When the gas-phase dissociation WCl5(NHMe2) → WCl5 + HNMe2 is calculated with B2GP-PLYP-D3(BJ)//ωB97X-D3(BJ) (remark: not checked against measurements), the 0 K bond dissociation energy is 1.44 eV.
We ran ωB97M-V//ωB97X-D3(BJ) on the gas-phase dissociation iPr-fmd → (CH3)2CHNCNCH(CH3)2 + H (parent molecule: the neutral radical of the N,N'-diisopropylformamidinato ligand) (remark: not checked against measurements) and found that its 0 K bond dissociation energy is 1.45 eV.